| Crystal | Space group | Method | Result |
|---|---|---|---|
| MgFe₅O₉ | P2₁/c | r2SCAN+U | B0 194 GPa |
| LuPuO₄ | C2/m | r2SCAN | formation enthalpy -3.5 eV/atom |